1. interstitial N at the coincidence interface of B20 CoSi(001) with Ru(0001), most stable site, one solute atom per 0.96 nm², matched at 5:15 surface cells, rotated by 11.6°, Ru strained by 2.5% and -1.4%: DFT (r2SCAN) (remark: an idealized interface, with no sites tried inside the Ru; the host has moments that may be an artifact; the interface was relaxed in a higher electronic state) shortest N–Co interatomic distance involving the solute 1.88 Å, shortest N–Ru interatomic distance involving the solute 1.92 Å, shortest N–Si interatomic distance involving the solute 2.44 Å, Bader charge on the N solute atom -1.02 e, Voronoi atomic volume of segregated N 9.3 Å3